Calculated properties

Calculations on Ni_{Hf} in zircon-type hafnium orthosilicate with DFT (r2SCAN) yield a Bader charge of the Ni atom in charge state +2 of 1.62 e, a Bader charge of the Ni atom in charge state -1 of 1.64 e, a Bader charge of the Ni atom in charge state -2 of 1.41 e and a Bader charge of the Ni atom in charge state -3 of 0.87 e.